Computed values

freestanding (011)-oriented HfO2 thin film 8 cation layers thick, cut from the ferroelectric orthorhombic Pca2_1 phase, polar c axis, 3 O replaced with F (2 F per O) on each face of a 37 Å² surface cell by r²SCAN+rVV10 (remark: not checked against measurements) => spacing between cation layers 1 and 2 (counted from the polarization's positive face) 1.793 Å, spacing between cation layers 2 and 3 (counted from the polarization's positive face) 1.894 Å, spacing between cation layers 3 and 4 (counted from the polarization's positive face) 1.710 Å, spacing between cation layers 4 and 5 (counted from the polarization's positive face) 1.914 Å, spacing between cation layers 5 and 6 (counted from the polarization's positive face) 1.656 Å, spacing between cation layers 6 and 7 (counted from the polarization's positive face) 1.991 Å
isolated slab of 8 cation layers cleaved from bulk α-Al2O3 (corundum, R-3c) along the (0001) plane, indexing cell: 4.8 × 4.8 × 13.0 Å, surface substitution: 3 O by 2 N, substitutions per face: 1 per 20 Å² cell by r²SCAN+rVV10 (remark: not checked against measurements; it may have no barrier to the lower form; only metastable) => spacing between cation layers 1 and 2 (counted from the face with the higher vacuum level) 1.431 Å, spacing between cation layers 2 and 3 (counted from the face with the higher vacuum level) 2.102 Å, spacing between cation layers 3 and 4 (counted from the face with the higher vacuum level) 2.220 Å, spacing between cation layers 4 and 5 (counted from the face with the higher vacuum level) 2.151 Å, spacing between cation layers 5 and 6 (counted from the face with the higher vacuum level) 2.134 Å, spacing between cation layers 6 and 7 (counted from the face with the higher vacuum level) 2.341 Å
a free-standing (001) film of 7 cation layers cut from polar orthorhombic (Pca21) ZrO2, polar axis c, bare, faces named by its polarization as cut by r²SCAN+rVV10 (remark: not checked against measurements; the film left that phase as it relaxed, and what it became depends on the search) => spacing between cation layers 1 and 2 (counted from the polarization's positive face) 2.728 Å, spacing between cation layers 2 and 3 (counted from the polarization's positive face) 2.648 Å, spacing between cation layers 3 and 4 (counted from the polarization's positive face) 2.658 Å, spacing between cation layers 4 and 5 (counted from the polarization's positive face) 2.651 Å, spacing between cation layers 5 and 6 (counted from the polarization's positive face) 2.655 Å, spacing between cation layers 6 and 7 (counted from the polarization's positive face) 2.662 Å
free-standing slab model of the anatase (I41/amd) TiO2 (112) surface containing 6 cation layers, O → 2 F substitution, 1 per 29 Å² on each side by r²SCAN+rVV10 (remark: not checked against measurements) => spacing between cation layers 1 and 2 (counted from the surface, mean of both faces) 2.321 Å, spacing between cation layers 2 and 3 (counted from the surface, mean of both faces) 2.330 Å, spacing between cation layers 3 and 4 (counted from the surface, mean of both faces) 2.327 Å